{"formula": "Y2Ir3Zn", "sg": "R-3m, rhombohedral", "xc": "r²SCAN", "cell volume per atom [Å3/atom]": 17.7}